## C8H9BrF3NO (space group P1)
r2SCAN+rVV10 shifted to the HSE06 gap results
zero-frequency electronic refractive index: 1.65
high-frequency dielectric constant: 2.71
589 nm refractive index: 1.67
long-wavelength birefringence: 0.129
birefringence (λ = 589 nm): 0.145
Abbe number Vd: 40

## CaFe2O4 (space group Pnma, orthorhombic)
r2SCAN+U shifted to the HSE06 gap results
zero-frequency electronic refractive index: 2.20
high-frequency dielectric constant: 4.82
589 nm refractive index: 2.30
long-wavelength birefringence: 0.057
birefringence (λ = 589 nm): 0.065
Abbe number Vd: 14

## RbAgAu2S2 (space group C2/m)
r2SCAN+rVV10 shifted to the HSE06 gap results
zero-frequency electronic refractive index: 2.43
high-frequency dielectric constant: 5.88
589 nm refractive index: 2.64
long-wavelength birefringence: 0.233
birefringence (λ = 589 nm): 0.343
direct absorption onset at α = 1 μm⁻¹: 2.60 eV

## CsYMgI6 (space group P312, trigonal)
r2SCAN+rVV10 shifted to the HSE06 gap results
zero-frequency electronic refractive index: 1.87
high-frequency dielectric constant: 3.50
589 nm refractive index: 1.93
long-wavelength birefringence: 0.023
birefringence (λ = 589 nm): 0.031
Abbe number Vd: 20

## ZnBr2 (space group I41/acd, tetragonal)
r2SCAN+rVV10 shifted to the HSE06 gap results
zero-frequency electronic refractive index: 1.88
high-frequency dielectric constant: 3.55
589 nm refractive index: 1.93
long-wavelength birefringence: 0.002
birefringence (λ = 589 nm): 0.002
Abbe number Vd: 30
measured: refractive index = 1.818 (at 589 nm)

## CsRbPdS2 (space group Imm2, orthorhombic)
r2SCAN+rVV10 shifted to the HSE06 gap results
zero-frequency electronic refractive index: 2.28
high-frequency dielectric constant: 5.21
589 nm refractive index: 2.46
long-wavelength birefringence: 0.569
birefringence (λ = 589 nm): 0.784
direct absorption onset at α = 1 μm⁻¹: 2.90 eV

## ordered TiFe2Ge0.25Si0.75 (space group R-3m, rhombohedral)
r2SCAN shifted to the HSE06 gap results
zero-frequency electronic refractive index: 4.30
high-frequency dielectric constant: 18.5
589 nm refractive index: 5.26
long-wavelength birefringence: 0.001
birefringence (λ = 589 nm): 0.014
direct absorption onset at α = 1 μm⁻¹: 1.99 eV

## C18H54B2P2Si4 (space group P-1)
r2SCAN+rVV10 shifted to the HSE06 gap results
zero-frequency electronic refractive index: 1.64
high-frequency dielectric constant: 2.68
589 nm refractive index: 1.66
long-wavelength birefringence: 0.016
birefringence (λ = 589 nm): 0.018
Abbe number Vd: 51

## Sc2O3 (space group R-3, rhombohedral)
r2SCAN shifted to the HSE06 gap results
zero-frequency electronic refractive index: 1.96
high-frequency dielectric constant: 3.86
589 nm refractive index: 2.00
long-wavelength birefringence: 0.081
birefringence (λ = 589 nm): 0.086
Abbe number Vd: 39
measured: Sc2O3 (Ia-3): refractive index = 1.994 (at 589 nm), electronic permittivity = 3.96 (square of refractive index)

## RbAg3SeS (space group C2/m)
r2SCAN shifted to the HSE06 gap results
zero-frequency electronic refractive index: 2.65
high-frequency dielectric constant: 7.03
589 nm refractive index: 2.77
long-wavelength birefringence: 0.143
birefringence (λ = 589 nm): 0.147
direct absorption onset at α = 1 μm⁻¹: 0.97 eV

## Fe2AlO2(BO3) (space group Pbam)
r2SCAN+U shifted to the HSE06 gap results
zero-frequency electronic refractive index: 1.87
high-frequency dielectric constant: 3.51
589 nm refractive index: 1.91
long-wavelength birefringence: 0.072
birefringence (λ = 589 nm): 0.077
Abbe number Vd: 34

## Bi4Ti3O12 (space group Cc, monoclinic)
r2SCAN shifted to the HSE06 gap results
zero-frequency electronic refractive index: 2.38
high-frequency dielectric constant: 5.68
589 nm refractive index: 2.47
long-wavelength birefringence: 0.051
birefringence (λ = 589 nm): 0.061
Abbe number Vd: 22
measured: Bi4Ti3O12 (phase not stated): refractive index = 2.6725 (at 589 nm)

## Cs3Pb2I3Br4 (space group Immm)
r2SCAN+rVV10 shifted to the HSE06 gap results
zero-frequency electronic refractive index: 2.05
high-frequency dielectric constant: 4.20
589 nm refractive index: 2.25
long-wavelength birefringence: 0.140
birefringence (λ = 589 nm): 0.317
direct absorption onset at α = 1 μm⁻¹: 2.38 eV

## Sr2AsH (space group P21/c, monoclinic)
r2SCAN+rVV10 shifted to the HSE06 gap results
zero-frequency electronic refractive index: 2.49
high-frequency dielectric constant: 6.21
589 nm refractive index: 2.86
long-wavelength birefringence: 0.032
birefringence (λ = 589 nm): 0.101
direct absorption onset at α = 1 μm⁻¹: 2.35 eV

## RbNa2GeF8 (space group P2/m, monoclinic)
r2SCAN shifted to the HSE06 gap results
zero-frequency electronic refractive index: 1.39
high-frequency dielectric constant: 1.93
589 nm refractive index: 1.40
long-wavelength birefringence: 0.128
birefringence (λ = 589 nm): 0.150
Abbe number Vd: 41

## Pa2OF8 (space group C2/m, monoclinic)
r2SCAN shifted to the HSE06 gap results
zero-frequency electronic refractive index: 1.67
high-frequency dielectric constant: 2.79
589 nm refractive index: 1.70
long-wavelength birefringence: 0.181
birefringence (λ = 589 nm): 0.195
Abbe number Vd: 40

## Ac2NBr3 (space group Ibam, orthorhombic)
r2SCAN+rVV10 shifted to the HSE06 gap results
zero-frequency electronic refractive index: 2.07
high-frequency dielectric constant: 4.28
589 nm refractive index: 2.13
long-wavelength birefringence: 0.032
birefringence (λ = 589 nm): 0.036
Abbe number Vd: 26

## Tm2H2BrCl3 (space group P3m1, trigonal)
r2SCAN+rVV10 shifted to the HSE06 gap results
zero-frequency electronic refractive index: 1.99
high-frequency dielectric constant: 3.97
589 nm refractive index: 2.04
long-wavelength birefringence: 0.094
birefringence (λ = 589 nm): 0.107
Abbe number Vd: 32

## C30H24MnN4O8 (space group P-1)
r2SCAN+rVV10 shifted to the HSE06 gap results
zero-frequency electronic refractive index: 1.78
high-frequency dielectric constant: 3.18
589 nm refractive index: 1.84
long-wavelength birefringence: 0.452
birefringence (λ = 589 nm): 0.512
direct absorption onset at α = 1 μm⁻¹: 2.59 eV

## Cs2PtBr2Cl4 (space group I4/mmm, tetragonal)
r2SCAN+rVV10 shifted to the HSE06 gap results
zero-frequency electronic refractive index: 1.96
high-frequency dielectric constant: 3.86
589 nm refractive index: 2.06
long-wavelength birefringence: 0.115
birefringence (λ = 589 nm): 0.164
direct absorption onset at α = 1 μm⁻¹: 3.32 eV

## TlLuS2 (space group R-3m)
r2SCAN shifted to the HSE06 gap results
zero-frequency electronic refractive index: 2.60
high-frequency dielectric constant: 6.75
589 nm refractive index: 2.78
long-wavelength birefringence: 0.097
birefringence (λ = 589 nm): 0.122
direct absorption onset at α = 1 μm⁻¹: 3.26 eV

## Na3NdY2S6 (space group C2/m, monoclinic)
r2SCAN shifted to the HSE06 gap results
zero-frequency electronic refractive index: 2.21
high-frequency dielectric constant: 4.89
589 nm refractive index: 2.32
long-wavelength birefringence: 0.112
birefringence (λ = 589 nm): 0.137
Abbe number Vd: 15

## Ag2ZnSiO4 (space group I-4)
r2SCAN shifted to the HSE06 gap results
zero-frequency electronic refractive index: 1.92
high-frequency dielectric constant: 3.69
589 nm refractive index: 1.99
long-wavelength birefringence: 0.017
birefringence (λ = 589 nm): 0.027
direct absorption onset at α = 1 μm⁻¹: 2.60 eV

## PrEr3S6 (space group P21/m, monoclinic)
r2SCAN shifted to the HSE06 gap results
zero-frequency electronic refractive index: 2.49
high-frequency dielectric constant: 6.22
589 nm refractive index: 2.67
long-wavelength birefringence: 0.024
birefringence (λ = 589 nm): 0.035
direct absorption onset at α = 1 μm⁻¹: 2.46 eV

## Cs2NaRuF6 (space group Fm-3m, cubic)
r2SCAN shifted to the HSE06 gap results
zero-frequency electronic refractive index: 1.58
high-frequency dielectric constant: 2.48
589 nm refractive index: 1.59
direct absorption onset at α = 1 μm⁻¹: 4.11 eV
computed E_onset − Eg: 1.39 eV
direct absorption onset at α = 10 μm⁻¹: 7.08 eV

## Cs2ThCl4F2 (space group C2/m, monoclinic)
r2SCAN+rVV10 shifted to the HSE06 gap results
zero-frequency electronic refractive index: 1.66
high-frequency dielectric constant: 2.75
589 nm refractive index: 1.68
long-wavelength birefringence: 0.065
birefringence (λ = 589 nm): 0.072
Abbe number Vd: 48

## RbAgSrCl4 (space group P21/m, monoclinic)
r2SCAN+rVV10 shifted to the HSE06 gap results
zero-frequency electronic refractive index: 1.71
high-frequency dielectric constant: 2.91
589 nm refractive index: 1.73
long-wavelength birefringence: 0.045
birefringence (λ = 589 nm): 0.048
Abbe number Vd: 42

## Tl2BiNpO6 (space group Fm-3m)
r2SCAN shifted to the HSE06 gap results
zero-frequency electronic refractive index: 2.56
high-frequency dielectric constant: 6.57
589 nm refractive index: 2.93
direct absorption onset at α = 1 μm⁻¹: 1.99 eV
computed E_onset − Eg: 0.06 eV
direct absorption onset at α = 10 μm⁻¹: 2.10 eV

## CsAgPu2S4 (space group Cmcm, orthorhombic)
r2SCAN+rVV10 shifted to the HSE06 gap results
zero-frequency electronic refractive index: 2.51
high-frequency dielectric constant: 6.31
589 nm refractive index: 2.76
long-wavelength birefringence: 0.074
birefringence (λ = 589 nm): 0.731
direct absorption onset at α = 1 μm⁻¹: 1.57 eV

## Ag2Hg7P8I6 (space group C2/m, monoclinic)
r2SCAN+rVV10 shifted to the HSE06 gap results
zero-frequency electronic refractive index: 3.10
high-frequency dielectric constant: 9.60
589 nm refractive index: 3.34
long-wavelength birefringence: 0.223
birefringence (λ = 589 nm): 0.900
direct absorption onset at α = 1 μm⁻¹: 1.67 eV

## Cs2MgF4 (space group I4/mmm, tetragonal)
r2SCAN shifted to the HSE06 gap results
zero-frequency electronic refractive index: 1.53
high-frequency dielectric constant: 2.33
589 nm refractive index: 1.53
long-wavelength birefringence: 0.003
birefringence (λ = 589 nm): 0.003
Abbe number Vd: 86

## PH4Cl (space group P4/nmm)
r2SCAN+rVV10 shifted to the HSE06 gap results
zero-frequency electronic refractive index: 1.86
high-frequency dielectric constant: 3.44
589 nm refractive index: 1.89
long-wavelength birefringence: 0.027
birefringence (λ = 589 nm): 0.029
Abbe number Vd: 33